Calculated properties

compound & system & method & remark & result \\
\hline
clean NiSi(010) surface (indexed in Pnma with b as the shortest axis) & surface Ni atom (bonded to 4 Si, and to C and Ni of the adsorbate; 0.3 Å above the adsorbate-free surface's top heavy atom) beside intact adsorbed Ni(CO)4, surface coverage 0.89 nm⁻² & RPBE ΔSCF on r²SCAN+rVV10 geometries & its lab check passed, but had no case like this; the thin slab distorts; the surface is metastable, as it has a lower form; partly dissociated, with a bond stretched by over 18%; at best metastable, as a reacted form is lower & core-level Ni 2p3/2 binding-energy shift (relative to the substrate's own line) 0.06 eV \\
α-cristobalite SiO$_{2}$(101) slab with single (Q3) silanols at a coverage of 4.9 nm⁻² & Ni atom (in HNiS; bonded to S, and to 2 O of the surface) of the adsorbed product of the step O-Ni(C5H5)* + H2S → O-Ni(SH)* + CpH (earlier: NiCp2 binds at O-H and loses Cp as CpH), surface coverage 0.61 nm⁻² & r²SCAN ΔSCF on r²SCAN+rVV10 geometries & not checked against measurements; the product may have lower forms; less sure, as electrons probably drifted into a level that the hole pulls down; about the mean of a spin-split line; functionals disagree widely; less sure for a transition metal in a compound & core-level Ni 2p3/2 binding-energy shift (relative to Ni bonded to 4 C in gaseous Ni(CO)4) -0.65 eV; final-state (screening) part of the Ni 2p3/2 shift (relative to Ni bonded to 4 C in gaseous Ni(CO)4) -0.96 eV \\